Computed values

Compound  System  Theory  Remark  Result
bare copper(111)  reaction SiMe3(NHSiMe3) → C6H18NSi2* + H* (by C-H scission; SiMe3(NHSiMe3) = hexamethyldisilazane), 0.88 nm² periodic slab model  r2SCAN+rVV10  crowded by its periodic images  transition-state Bader charge of the reacting C atom -0.91 e; transition-state Bader charge of the reacting H atom -0.12 e
bare Ru(0001)  reaction Hf(OtBu)4 → C16H35HfO4* + H* (by C-H scission; Hf(OtBu)4 = tetrakis(tert-butoxo)hafnium) at a full inhibitor layer of trimethoxy(propyl)silane (bound by Si(nPr)(OMe)3 → SiC6H15O3* + ½ H2; 1.9 per nm²), 1.57 nm² cell  r2SCAN+rVV10  an unconfirmed saddle; the inhibitors move aside, over an unknown barrier  transition-state Bader charge of the reacting C atom -0.16 e; transition-state Bader charge of the reacting H atom -0.06 e
amorphous SiO2 with 4.1 OH per nm²  reaction O-H* + butanal → O-(butanal·H)*, 1.45 nm² cell  r2SCAN+rVV10  one patch of a glass that a learned potential made; the slab has a lower form  transition-state Bader charge of the reacting C atom 0.90 e
bare tungsten(110)  reaction SiMe3(NHSiMe3) → Si2C5H16N* + CH3* (SiMe3(NHSiMe3) = hexamethyldisilazane), 1.13 nm² periodic slab model  r2SCAN+rVV10  -  transition-state Bader charge of the reacting C atom -0.84 e; transition-state Bader charge of the reacting Si atom 2.76 e